Simulation summary

When Mn(Mo) in 2H-molybdenum diselenide is calculated with r²SCAN+rVV10 (remark: this charge state isn't settled), the distance from the Mn atom to its nearest neighbour, Se (charge 0) is 2.44 Å, the displacement of the Mn atom from the lattice site (charge 0) is 0.06 Å, the distance from the Mn atom to its nearest neighbour, Se (charge -1) is 2.43 Å and the displacement of the Mn atom from the lattice site (charge -1) is 0.12 Å.